First-principles data

(100) Zr₄TiZn surface in Cmmm, #65, 10.8 Å slab; r²SCAN; surface energy per unit area 1.62 J/m²
NiAl3 in Pnma; BEEF-vdW; theoretical bandgap energy 0.00 eV [experimental value: band gap 0 eV (metallic, no gap)]
Ce₅Fe₂B₆ in R3̄m, #166, neutral N in an interstitial position, 52-atom host supercell, chemical potentials taken from the elemental phases; r2SCAN+rVV10 (remark: doubtful: it includes the strain energy of another functional's geometry); E_form -2.22 eV
MgCuIn4 in I4/mcm, Au substituting for Cu, 1 in 4; DFT-LDA; density of electronic states g(E) within roughly 0.4 eV on either side of the Fermi level 0.314 states/eV per atom
BaNiO₂ in P3₁21, #152; r²SCAN; m_h* (harmonic average over directions) 1.852 m_0; Hill-averaged shear modulus G_H 34.33 GPa; Young's modulus (Voigt–Reuss–Hill average) 91.80 GPa; c11 132.6 GPa; c12 74.25 GPa; c13 73.11 GPa
(110) LaTa₂Fe₃ surface in P4/mmm, #123, 6.4 Å slab; HSE; theoretical bandgap energy 0.00 eV
YNi₄Zn₈ in C2/m, #12, neutral antisite Zn on the Ni sublattice, 26-atom host supercell, chemical potentials taken from the elemental phases; HSE (remark: doubtful: it includes the strain energy of another functional's geometry); E_form 0.29 eV
Hf4N3 in R3m; rev-vdW-DF2 (remark: doubtful: the average over energy may be far from the value at the Fermi level itself, and can even change the other way); density of electronic states g(E) within roughly 0.4 eV on either side of the Fermi level 0.416 states/eV per atom